- GaAl3N4 (P-4m2), neutral Al vacancy (site 1 of 2), 32-atom cell, from the pure elements: TM (remark: doubtful: it includes the strain energy of another functional's geometry) formation energy E_f 9.0 eV
- SrNbO3 (R-3c, No. 167), neutral oxygen vacancy defect (v_O), 40-site supercell, all Δμ = 0 relative to the elemental phases: r2SCAN (remark: doubtful) formation energy E_f 6.4 eV
- AuIn (P2_1/m, No. 11), neutral indium vacancy defect (v_In), Au-rich environment, 24 atoms per supercell: HSE06 (remark: doubtful: it includes the strain energy of another functional's geometry) formation energy E_f 0.8 eV
- Mg3Cd2ZnSe6 (P3m1, No. 156), neutral cadmium vacancy defect (v_Cd) (site 2 of 2), 48-site supercell, all Δμ = 0 relative to the elemental phases: r2SCAN formation energy E_f 3.8 eV
- Sc2ZrGaN (P4/mmm, No. 123), neutral nitrogen self-interstitial (N_i), 40-site supercell, all Δμ = 0 relative to the elemental phases: r2SCAN formation energy E_f -1.8 eV
- hafnium nitride (P6_3/mmc, No. 194), neutral nitrogen self-interstitial (N_i), N-rich environment, 36 atoms per supercell: PBEsol formation energy E_f 3.0 eV
- RhPt2Zn (I4/mmm, No. 139), neutral platinum on the zinc site (Pt_Zn), 32-site supercell, all Δμ = 0 relative to the elemental phases: MACE-MPA-0 (machine-learned potential) formation energy E_f 0.8 eV
- KTcCl3 (Cc), neutral K vacancy (site 1 of 2), 40-atom cell, from the pure elements: r2SCAN formation energy E_f 3.4 eV
- Pt5S2Se3Te5 (P3m1), neutral Se vacancy (site 2 of 3), 60-atom cell, from the pure elements: HSE06+D3(BJ) (remark: doubtful: it includes the strain energy of another functional's geometry) formation energy E_f 2.3 eV
- MgZn2O3 (Pmn21), neutral Zn-on-Mg antisite, 48-atom cell, from the pure elements: HSE06 (remark: doubtful: it includes the strain energy of another functional's geometry) formation energy E_f 2.3 eV
- ordered In0.25Ga0.5Al0.25As (Pmm2, No. 25), neutral arsenic vacancy defect (v_As) (next to 2 Al and 2 In), 32-site supercell, all Δμ = 0 relative to the elemental phases: MS-B86bl (remark: doubtful: it includes the strain energy of another functional's geometry) formation energy E_f 2.8 eV
- MgZnO2 (P-421m), neutral Mg vacancy (site 2 of 2), 32-atom cell, from the pure elements: MACE-MPA-0+D3(BJ) (machine-learned potential) formation energy E_f 7.2 eV
- CrPd14Te (P4/mmm, No. 123), neutral palladium vacancy defect (v_Pd) (site 4 of 5), 32-site supercell, all Δμ = 0 relative to the elemental phases: PBEsol formation energy E_f 0.8 eV
- SrPtAl2Si (I4mm), neutral Pt-on-Al antisite, 25-atom cell, from the pure elements: PBEsol formation energy E_f -0.1 eV
- ordered W0.625Mo0.375 (P4/mmm, No. 123), neutral molybdenum vacancy defect (v_Mo) (site 2 of 2), Mo-rich environment, 32 atoms per supercell: optB88-vdW (remark: doubtful: it includes the strain energy of another functional's geometry) formation energy E_f 3.2 eV
- Sr3Lu4O9 (R3, No. 146), neutral lutetium vacancy defect (v_Lu) (site 4 of 4), 32-site supercell, all Δμ = 0 relative to the elemental phases: HSE06 (remark: doubtful: it includes the strain energy of another functional's geometry) formation energy E_f 14.0 eV
- Fe6Ga2B (P31m), neutral Fe-on-Ga antisite, 27-atom cell, from the pure elements: MACE-MPA-0 (machine-learned potential) formation energy E_f 0.8 eV
- ordered CsNa1.5Li0.5As (Pm, No. 6), neutral lithium vacancy defect (v_Li), 32-site supercell, all Δμ = 0 relative to the elemental phases: HSE06 (remark: doubtful: it includes the strain energy of another functional's geometry) formation energy E_f 1.4 eV
- NbPd6Zn (P4/mmm, No. 123), neutral palladium vacancy defect (v_Pd) (next to 2 Nb, 8 Pd and 2 Zn), 32-site supercell, all Δμ = 0 relative to the elemental phases: PET-OMat-S (machine-learned potential) formation energy E_f 1.8 eV
- In4SnO8 (C2/m, No. 12), neutral indium vacancy defect (v_In) (4-fold site), 26-site supercell, all Δμ = 0 relative to the elemental phases: optB86b-vdW (remark: doubtful: it includes the strain energy of another functional's geometry) formation energy E_f 8.9 eV
- ordered ZnS0.5Se0.5 (Pmm2, No. 25), neutral lithium interstitial (Li_i), 24-site supercell, all Δμ = 0 relative to the elemental phases: MACE-MPA-0+D3(BJ) (machine-learned potential) formation energy E_f -0.3 eV
- Ba3Sr2Al5Sn (P-6m2, No. 187), neutral barium on the strontium site (Ba_Sr), 33-site supercell, all Δμ = 0 relative to the elemental phases: r²SCAN+SOC (remark: doubtful: it includes the strain energy of another functional's geometry) formation energy E_f -0.1 eV
- MgCd3Zn2O6 (Pm, No. 6), neutral cadmium vacancy defect (v_Cd) (site 3 of 3), 24-site supercell, all Δμ = 0 relative to the elemental phases: r2SCAN formation energy E_f 5.4 eV
- ScZr4N (P-1, No. 2), neutral zirconium vacancy defect (v_Zr) (14-fold site), 36-site supercell, all Δμ = 0 relative to the elemental phases: PBEsol formation energy E_f 3.6 eV